Computed values

Q: What does MACE-MPA-0+D3(BJ) (machine-learned potential) give for Cd3 Hg1 Mg1 Se1 Te4 (space group Cm, #8)?
A: The formation energy is -0.42 eV per atom.

Q: What does r2SCAN meta-GGA give for In2 Se1 Ti6 (space group Fm-3m, #225)?
A: The formation energy is -0.40 eV per atom.

Q: What does HSE06 hybrid DFT give for LaRhGeO (space group P4/nmm) (remark: doubtful: it includes the strain energy of another functional's geometry)?
A: The formation energy is -2.10 eV per atom.

Q: What does r2SCAN meta-GGA give for Au3 Ba1 Sr1 (space group Amm2, #38)?
A: The formation energy is -0.80 eV per atom.

Task: estimate the HSE06 hybrid DFT result for Ca7 O4 Pb1 Po4 (space group I-42m, #121).
Answer: formation energy -2.04 eV per atom

Q: What does DFT (PBEsol) give for Pd3 Ti4 V1 (space group P4/mmm, #123)?
A: The formation energy is -0.42 eV per atom.

Q: What does DFT (PBEsol) give for RuPdGeSi (space group Pmn21)?
A: The formation energy is -0.54 eV per atom.

Q: What does HSE06 hybrid DFT give for Sc2RuCo (space group P4/mmm) (remark: doubtful: it includes the strain energy of another functional's geometry)?
A: The formation energy is -0.48 eV per atom.

Q: What does r2SCAN+SOC give for Ag1 Au2 Zn1 (space group R-3m, #166) (remark: doubtful: it includes the strain energy of another functional's geometry)?
A: The formation energy is -0.11 eV per atom.

Task: estimate the r2SCAN meta-GGA result for Pb4 S4 Sn1 Te1 (space group R3m, #160).
Answer: formation energy -0.58 eV per atom

Task: estimate the HSE06 hybrid DFT result for Ir1 O6 Sc2 (space group P4$_2$/mnm, #136) (remark: doubtful: it includes the strain energy of another functional's geometry).
Answer: formation energy -2.17 eV per atom

Q: What does PET-OMat-S (machine-learned potential) give for Ca5 Ga1 Zn4 (space group P4/mmm, #123)?
A: The formation energy is -0.29 eV per atom.